DFT results

Calculations on an In atom (neighbours O at 2.09, 2.12, 2.19 and 2.21 Å; H at 1.86 Å; nearest metal In at 3.33 Å; 1.86 Å from the defect) at an O vacancy holding one H (charge -1; as H on metal; the missing O was bonded to 4 In; nearest metals In at 2.0 Å, In at 2.1 Å, In at 2.3 Å, In at 2.4 Å and In at 3.8 Å) in indium gallium oxide (amorphous, 1 In per 1 Ga) with HSE06 ΔSCF on r2SCAN geometries (remark: not checked against measurements; a learned potential made the glass; it may ionize in a larger cell; metals trap two of the electrons, and in HSE06 such forms are almost never as stable as charge +1; without the cell's charged background, about 0.2 eV higher per unit of positive charge) yield an EB(In 3d) − ⟨EB(In 3d, defect-free film)⟩ of -0.07 eV.
Calculations on an N dangling bond (backed by two Si) with Se in place of the N near the interface of SiO2 on Si3N4 (4.4 Å into the amorphous Si3N4 from interface 1) with r2SCAN meta-GGA (remark: one site in one model; the glass itself may hold the carrier; the same calculation in HSE06 missed its lab check) yield a +1/0 trap level above the valence band edge of amorphous Si3N4 of 0.21 eV.
With ωB97X-D3(BJ), we obtain for the transition state of the gas-phase reaction CoCp2 + Si(OCH3)(OSiH3)3 → Co(CH3O)Cp + Si(OSiH3)3(cyclo[CHCHCHCHCH]) (doublet path, step 2 of 2; second reactant: a molecular model of a methoxy group; surface modeled: silica) (remark: another of the model's groups binds in the highest saddle, which may lie too low; spin-contaminated) a magnitude of ν_imag of 95 cm⁻¹, a r(Co–O) for the extra bond linking the two reactants of 2.33 Å, a Co-O Mayer bond order (extra bond between the reactants) of 0.16, an overall charge on the first reactant's atoms by Hirshfeld (stockholder) partitioning of 0.26 e and a net spin population on the first reactant fragment of 0.97.
Calculations on monoclinic (P21/c) ZrO2 with Ge on 6.25% of the cation sites and Sn on 6.25% of the cation sites (stress-free, one quasi-random Zr28Ge2Sn2O64 cell) with DFT-LDA (remark: not checked against measurements) yield a total energy relative to the ferroelectric orthorhombic phase (Pca21) of -26.2 meV per formula unit.